Simulation summary

| crystal | space group | method | Li-site bond length averaged over the 5 nearest neighbours [Å] |
|---|---|---|---|
| monoclinic Li2V4O11 | C2/m, monoclinic | GGA-PBE | 2.233 |